First-principles data

We ran transition-state theory on optB88-vdW//r2SCAN+rVV10 on the reaction O-H* + MoCl5 → O-MoCl4* + HCl at a full inhibitor layer of butylphosphonic acid (bound by BuPO3H2 + OH* → PC4H10O3* + H2O; 3.4 per nm²) on amorphous SiO2 surface bearing 4.1 OH groups per nm² (A = 1.45 nm², P = 10 Pa) (remark: not checked against measurements; a higher saddle may lie on the way; from a constrained structure, not a true saddle; one patch of a glass that a learned potential made; the slab has a lower form; with estimated vibrations) and found that its common logarithm of the forward reaction rate coefficient (per second, from the adsorbed state) at 400 °C is -9.8.
When the reaction O-[C3H9Si]* + Hf(NMe2)4 → O-Hf(NMe2)3* + [C3H9Si]NMe2 (Hf(NMe2)4 = tetrakis(dimethylamido)hafnium) at a full inhibitor layer of chlorotrimethylsilane (bound by SiMe3Cl + H* → SiC3H9* + HCl; 2.5 per nm²) on amorphous HfO2 surface bearing 6.7 OH groups per nm² (A = 1.19 nm², P = 10 Pa) is calculated with transition-state theory on rev-vdW-DF2//r2SCAN+rVV10 (remark: not checked against measurements; an unconfirmed saddle; one patch of a glass that a learned potential made; other bonds change too; with estimated vibrations), the common logarithm of the forward reaction rate coefficient (per second, from the adsorbed state) at 250 °C is -10.9.
When the reaction [S]* + Hf(NMe2)4 → NMe2* + [S]Hf(NMe2)3* (Hf(NMe2)4 = tetrakis(dimethylamido)hafnium) at a full inhibitor layer of butanethiol (bound by BuSH → C4H9* + S* + ½ H2; 2.7 per nm²) on W(110) (clean surface) (A = 1.48 nm², P = 10 Pa) is calculated with transition-state theory on optB88-vdW//r2SCAN+rVV10 (remark: not checked against measurements; from a constrained structure, not a true saddle; with estimated vibrations), the common logarithm of the forward reaction rate coefficient (per second, from the adsorbed state) at 250 °C is 0.7.
When the reaction [C5H5N]* + Ru(tmm)(CO)3 → [C5H5N]Ru(tmm)(CO)2* + CO (Ru(tmm)(CO)3 = tricarbonyl(trimethylenemethane)ruthenium) at a full inhibitor layer of pyridine (bound by pyridine → pyridine*; 2.5 per nm²) on Ru(0001) (clean surface) (A = 1.57 nm², P = 10 Pa) is calculated with transition-state theory on optB88-vdW//r2SCAN+rVV10 (remark: not checked against measurements; an unconfirmed saddle; with estimated vibrations), the common logarithm of the forward reaction rate coefficient (per second, from the adsorbed state) at 250 °C is -3.6.
When the reaction N-H* + HfCp2Me2 → N-Hf(C5H5)2Me* + CH4 (HfCp2Me2 = bis(cyclopentadienyl)dimethylhafnium) at a full inhibitor layer of acetylacetone (enol) (bound by Hacac + NH2* → C5H7O2* + NH3; 3.4 per nm²) on a-Si3N4 surface bearing 4.3 NH2 groups and 4.3 NH groups per nm² (A = 1.16 nm², P = 10 Pa) is calculated with transition-state theory on rev-vdW-DF2//r2SCAN+rVV10 (remark: not checked against measurements; from a constrained structure, not a true saddle; its edge-sharing tetrahedra may be unusually reactive; one patch of a glass that a learned potential made; the slab has a lower form; with estimated vibrations), the common logarithm of the forward reaction rate coefficient (per second, from the adsorbed state) at 250 °C is -67.3.
When the reaction [CH3O3S]* + MoO2Cl2 → Cl* + [CH3O3S]MoO2Cl at a full inhibitor layer of methanesulfonic acid (bound by MeSO3H + OH* → CH3SO3* + H2O; 3.6 per nm²), less one molecule per cell, on amorphous Al2O3 surface bearing 7.2 OH groups per nm² (A = 1.11 nm², P = 10 Pa) is calculated with transition-state theory on HSE06-D3(BJ)//r2SCAN+rVV10 (remark: not checked against measurements; one patch of a glass that a learned potential made; the slab has a lower form; with estimated vibrations), the common logarithm of the forward reaction rate coefficient (per second, from the adsorbed state) at 400 °C is -0.7.
When the reaction [C2H5O]* + Ru(EtCp)2 → EtCp* + [C2H5O]Ru(EtCp) (Ru(EtCp)2 = bis(ethylcyclopentadienyl)ruthenium) at a full inhibitor layer of ethanol (bound by EtOH → C2H5O* + ½ H2; 4.7 per nm²), less one molecule per cell, on bare Cu(111) (1.48 nm² cell, gas at 10 Pa) is calculated with transition-state theory on optB88-vdW//r2SCAN+rVV10 (remark: not checked against measurements; a lower path may exist; an inhibitor lifts off the surface, over an unknown barrier; from a constrained structure, not a true saddle; with estimated vibrations), the common logarithm of the forward reaction rate coefficient (per second, from the adsorbed state) at 250 °C is -9.1.
We ran transition-state theory on optB88-vdW//r2SCAN+rVV10 on the reaction [C6H6N]* + Ru(tmm)(CO)3 → [C6H6N]Ru(tmm)(CO)2* + CO (Ru(tmm)(CO)3 = tricarbonyl(trimethylenemethane)ruthenium) at a full inhibitor layer of aniline (bound by aniline → C6H6N* + ½ H2; 4.5 per nm²) on bare TiN(100) surface (A = 1.78 nm², P = 10 Pa) (remark: not checked against measurements; from a constrained structure, not a true saddle; its electronic state is in doubt; with estimated vibrations) and found that its common logarithm of the forward reaction rate coefficient (per second, from the adsorbed state) at 250 °C is -43.8.